Computed values

LDA predicts that ZnSnGePAs (space group P1) (+2% biaxial strain in the (001) plane) has a volume per atom of 21.5 Å3/atom.
r2SCAN predicts that PtPd3Ni4 (space group I4/mmm) has a density of states within about 0.2 eV of the Fermi energy of 1.181 states/eV per atom, an electron spin polarization in an energy window around E$_{F}$ of -76.18 % and a maximum site-projected spin moment of 0.886 Bohr magnetons.
r2SCAN gives YIn$_{4}$ (space group P2$_{1}$/m) a density of states within about 0.2 eV of the Fermi energy of 0.382 states/eV per atom.
PET-MAD-S 1.6 (machine-learned potential) gives Ti$_{3}$Nb$_{2}$V$_{2}$N$_{7}$ (space group R3m) a modulus of rigidity (Hill average) of 128.2 GPa, a Young's modulus E in the Hill approximation of 332.1 GPa, an elastic stiffness constant C$_{11}$ of 417.9 GPa, an elastic stiffness constant C$_{12}$ of 161.2 GPa, an elastic stiffness constant C$_{13}$ of 221.6 GPa and an elastic stiffness constant C$_{33}$ of 398.5 GPa.